DFT results

At the r2SCAN+rVV10 level, an interstitial Ar atom (Ar_i) in As2Se3 (arsenic triselenide) [C2/m, no. 12] (remark: this charge state isn't settled) shows a nearest-neighbour Ar–Se distance, charge state +4 of 2.94 Å and a nearest-neighbour Ar–Se distance, charge state 0 of 2.92 Å.